| Formula | Space group | System | Theory | Remark | Result | expt. |
|---|---|---|---|---|---|---|
| fluorite-type platinum dialuminide | - | (110) biaxial strain, ε = +4.5% | MEAM (force field) | without LO-TO splitting | top zone-centre optical mode 492 cm^-1 | - |
| ZB indium phosphide | - | - | PET-OMat-S (machine-learned potential) | - | directionally averaged lattice thermal conductivity κ_L at room temperature 66.31 W/m·K; orientation-averaged phonon thermal conductivity at room temperature for isotopically pure material 66.94 W/m·K | thermal conductivity 68 W/(m K) (zincblende, 298 K) |
| CuAu-ordered GaAlN₂ | P4̄m2, No. 115 | (001) biaxial strain, ε = -1% | GGA-PBEsol | - | C33 296.0 GPa; C44 161.7 GPa; elastic strain energy 2.065 meV atom⁻¹; ν_VRH 0.269; longitudinal wave velocity of the polycrystalline aggregate 8.575 km/s; v_t (polycrystal) 4.821 km/s | - |
| zinc blende boron nitride | - | (001) biaxial strain, ε = -4.5% | PBE+D3(BJ) | - | elastic strain energy 73.45 meV atom⁻¹; mean in-plane stress σ_∥ (positive = tensile) -47.47 GPa | - |
| tantalum monoboride | Cmcm, No. 63 | - | r²SCAN | - | λ_ep 0.254; mean free path of electrons at room temperature 17.57 nm | - |
| α-germanium telluride | - | (112̄0) biaxial strain, ε = +1% | GGA-PBEsol | without LO-TO splitting | top zone-centre optical mode 127 cm^-1 | unstrained GeTe (rhombohedral, R3m): highest zone-centre phonon 122 cm⁻¹ (A1 mode, Raman) |
| antifluorite Mg2Sn | Fm-3m | - | GGA-PBEsol | - | a-axis length 6.741 Å; ρ 3.627 g/cc; mean NN distance 2.919 Å; mean Sn–neighbor distance (8 nearest neighbors) 2.919 Å | a = 6.76 Å (cF12), density 3.66 g/cm³ (300 K) |
| cristobalite-type boron phosphate | - | - | GGA-PBE | doubtful | harmonic average of the effective mass of holes over crystal directions 3.704 m0 | - |